1. ScSbTe (P4/nmm), (111) surface: DFT-r2SCAN work function φ 4.4 eV
2. HfZrCu (I4mm, no. 107), (110) surface: DFT-r2SCAN work function φ 3.9 eV
3. Sc2O (Pn-3m), (221) surface: r2SCAN+rVV10 work function φ 3.1 eV
4. Au3Hg (Pm-3m, no. 221), (111) surface: DFT-r2SCAN work function φ 4.9 eV
5. Mn4FeGe3 (P-31m, no. 162), (11-22) surface: DFT-r2SCAN work function φ 4.3 eV
6. TiReC2 (P6_3/mmc, no. 194), (10-12) surface: DFT-r2SCAN work function φ 4.8 eV
7. ThCr2Si2-type PrIr2Si2, (103) surface: DFT-r2SCAN work function φ 4.0 eV
8. TaNi2B2 (I4/mmm), (110) surface, no spin: DFT-PBEsol work function φ 4.6 eV